According to r²SCAN, an O atom (bonded to 3 Ga and 1 Zn; 2.96 Å from the defect) at interstitial H (charge -1; as H on metal; nearest metals Ga at 1.7 Å, Zn at 1.8 Å, Ga at 2.8 Å, Ga at 3.0 Å and Ga at 3.1 Å) in In-Ga-Zn oxide (amorphous, 1:4:1 metal atomic ratio) (remark: not checked against measurements; a learned potential made the glass; usually not the lowest form at this charge; without the cell's charged background, about 0.2 eV higher per unit of positive charge; with the core hole its sign may differ) has an initial-state O 1s binding-energy shift (relative to its element's mean in the defect-free film) of -0.07 eV and an initial-state O 1s binding-energy shift (relative to the same atom without the defect) of 0.01 eV.
At the r2SCAN+rVV10 level, the reaction N-Ta(NMe2)4* + NH3 + NH3 → N-Ta(NH2)(NMe2)3* + HNMe2 + NH3 (co-reactant's ligand exchange; following N-H* + Ta(NMe2)5 → N-Ta(NMe2)4* + HNMe2; the grafted Ta is bonded to one NH of the surface) on NH2/NH-terminated β-Si3N4(0001) (6.0 and 6.0 nm⁻², respectively) (simulation box cross-sectional area: 1.50 nm2) shows a change in the cell's outward dipole (after the step, with any gaseous product gone, from the surface before the step) of 0.02 e Å.
According to r2SCAN molecular dynamics, a primary knock-on nitrogen atom in B1 N1 [F-43m] (PKA bonded to 4 B, 184-atom supercell, T = 0 K, recoil about 3° off [-1-1-1] and 3° from the direction to a bonded neighbor, impact parameter 0.1 Å with the B atom 1.6 Å ahead, single trajectory at a PKA energy of 97.2 eV) has a number of vacant B sites left of 1, a number of vacant N sites left of 0.00, a number of atoms left out of place (interstitial, shifted or on another element's site) of 3, a number of atoms that took a like atom's site of 0.00 and a final distance of the struck atom from its site of 0.1 Å.
According to RPBE on rescaled r2SCAN geometries, a self-supporting film (orientation (111), thickness 0.71 nm) of Au [Fm-3m] (3 atomic layers thick, top surface covered by an ordered oxygen overlayer at 6.8 atoms nm⁻²) (remark: not checked against measurements; partly reconstructed from the ideal cut) has an adsorption energy per O atom (against ½ O2, negative if bound, without zero-point energy) of 0.40 eV.
At the harmonic transition-state theory on r2SCAN+rVV10//rev-vdW-DF2 level, bond scission in adsorbed C2H2 yielding CHC* + H* on the Si/Ti-terminated (131) plane of the C54 polymorph of TiSi2 (Miller indices for a < b < c) (remark: the same calculation in rev-vdW-DF2 missed its lab check on barriers) shows a log10 of the forward rate constant in s⁻¹ (200 °C) of -0.3, a log10 of the forward rate constant in s⁻¹ (300 °C) of 2.1, a log10 of the forward rate constant in s⁻¹ (400 °C) of 3.9, a log10 of the backward rate constant in s⁻¹ (300 °C, per site at unit coverages) of 6.1 and a log10 of the reaction probability per collision from the gas (300 °C) of 0.0.
At the r²SCAN level, an In atom (neighbours O at 2.06, 2.10, 2.16 and 2.16 Å; nearest metal In at 3.18 Å; 2.01 Å from the defect) at an O vacancy (charge +1; the missing O was bonded to 2 In and 1 Ga; nearest metals In at 2.0 Å, Ga at 2.0 Å, In at 2.0 Å, In at 3.5 Å and In at 3.9 Å) in amorphous indium gallium oxide with an atomic In:Ga ratio of 2:1 (remark: not checked against measurements; a learned potential made the glass; the structure isn't a minimum in HSE06; it may ionize in a larger cell; this method's Ga and In couplings were 30 to 70% too small in two measured radicals; the isotropic part lacks core polarization; this form is never the stable one in HSE06) shows an isotropic ¹¹⁵In hyperfine coupling of 1628 MHz, a principal ¹¹⁵In hyperfine value (smallest in size) of 1590 MHz, a principal ¹¹⁵In hyperfine value (middle in size) of 1593 MHz and a principal ¹¹⁵In hyperfine value (largest in size) of 1703 MHz.
At the LAK on r2SCAN geometries level, an O atom (bonded to 4 Zn; 3.31 Å from the defect) at interstitial H (charge -1; as H on metal; nearest metals Zn at 1.6 Å, Zn at 1.7 Å, Zn at 2.7 Å, In at 2.9 Å and Zn at 3.2 Å) in amorphous In-Zn oxide (In:Zn = 1:3) (remark: such values missed their lab check; a learned potential made the glass; usually not the lowest form at this charge; includes a lasting rearrangement of the glass) shows a quadrupole coupling C_Q of ¹⁷O of -1.51 MHz.
According to r²SCAN, a Ga atom (bonded to 4 O; 3.86 Å from the defect) at an O vacancy with one H 2.3 Å away (charge -1; as H on metal; the missing O was bonded to 2 In and 2 Ga; the metals nearest to the vacant site are In at 1.8 Å, Ga at 2.2 Å, In at 2.4 Å, Ga at 2.4 Å and In at 2.8 Å) in amorphous In-Ga-Zn oxide (In:Ga:Zn = 3:2:1) (remark: such values missed their lab check; a learned potential made the glass; metals trap two of the electrons, and in HSE06 such forms are almost never as stable as charge +1) has a quadrupole coupling C_Q of ⁷¹Ga of -15.5 MHz and a field-gradient asymmetry η of 0.64.